Computed values

With r2SCAN meta-GGA, we obtain for the orthorhombic Mo<sub>6</sub>W<sub>3</sub>NbTa<sub>2</sub> (001) surface in Immm (20.1-Å-thick slab) a mean nearest-neighbor separation of 2.720 Å, a height difference between the highest and lowest nuclei in the film of 17.95 Å and a shortest interatomic distance of 2.637 Å.
With r2SCAN meta-GGA, we obtain for a (10-10)-oriented film of RhAgRb<sub>2</sub>Cl<sub>6</sub> (thickness ≈ 12 Å, indices referred to the ordered cell, Cs substituted for the outermost Rb) a valence band maximum below the vacuum level of 4.9 eV.
Calculations on the (11-20) surface of KIrS2 in R-3m (7.4 Å film) with HSE06 hybrid DFT yield a valence band maximum below the vacuum level of 4.1 eV.
Calculations on the (110) surface of TaTcIrAl in F-43m (6.5 Å film) with DFT-LDA yield an electron work function of 4.9 eV.
With rev-vdW-DF2, we obtain for the tetragonal TaTi<sub>2</sub>Si<sub>2</sub> (101) surface in P4/mbm (9.0-Å-thick slab) an electron work function of 4.1 eV.
With evGW0@PBEsol, we obtain for orthorhombic Sb<sub>2</sub>OS<sub>2</sub> in Cmc2<sub>1</sub> a median optical transition energy of 4.278 eV.
Calculations on a neutral Hf interstitial in HfZrS2Se2 in P2/m (24-atom cell) with HSE06+D3(BJ) yield a computed widest band gap in the vicinity of the Fermi level of 0.487 eV and a computed energy separation between the highest filled and lowest empty states of 0.000 eV.
With HISS, we obtain for rhombohedral Ge<sub>5</sub>SSe<sub>3</sub>Te in R3m a computed band gap of 0.6 eV.
With r2SCAN meta-GGA, we obtain for the tetragonal AlCuAg<sub>2</sub> (110) surface in P4mm (4.3-Å-thick slab) a mean nearest-neighbor separation of 2.567 Å, a height difference between the highest and lowest nuclei in the film of 2.482 Å and a shortest interatomic distance of 2.475 Å.
With WC, we obtain for InAl2Sb3 in Cc a computed minimum direct energy gap of 0.842 eV.
With r2SCAN+D3(BJ), we obtain for Ga2Te5 in Cmc21 a conduction-band effective mass of 0.30 m0.
Calculations on the point defect Cd<sub>Al</sub> (site 3 of 3) in orthorhombic Al<sub>4</sub>AgAu<sub>3</sub>Sr<sub>2</sub> in C222 (1/12 substitution) with vdW-DF3-opt2 (remark: doubtful: it includes the strain energy of another functional's geometry) yield a ΔE<sub>sub</sub> of 0.5 eV.